an extra Be atom in amorphous Ti35Al15N50, relaxed from the largest voids, mean over sites | PBEsol on r2SCAN geometries (remark: the same calculation in r2SCAN missed its lab check; a learned potential made the glass; the glass settled further at some sites; other atoms move most in some hops; single hops understate the barrier to diffusion) | minimum migration energy for one hop: 0.78 eV | insertion energy at the transition state of the easiest hop, with respect to bulk Be: 0.54 eV
amorphous TiB2 with one added Bi atom, relaxed from the largest voids, mean over sites | PBEsol on r2SCAN geometries (remark: the same calculation in r2SCAN missed its lab check; a learned potential made the glass; the glass settled further at some sites; single hops understate the barrier to diffusion) | minimum migration energy for one hop: 4.89 eV
single interstitial V atom in a-NbN, relaxed from the largest voids, mean over sites | PBEsol on r2SCAN geometries (remark: the same calculation in r2SCAN missed its lab check; a learned potential made the glass; the electronic state varies in some hops; the glass settled further at some sites; other atoms move most in some hops; some hops don't start from their lowest state; single hops understate the barrier to diffusion) | minimum migration energy for one hop: 1.84 eV | insertion energy at the transition state of the easiest hop, with respect to bulk V: 1.03 eV